DFT results

When Ga3InSe2Te2 (R3m) (+1% biaxial (0001) strain at constant perpendicular cell length) is calculated with PET-OMat-S+D3(BJ) (machine-learned potential), the energy relative to the unstrained cell is 1.547 meV/atom and the mean in-plane stress, positive in tension is 0.863 GPa.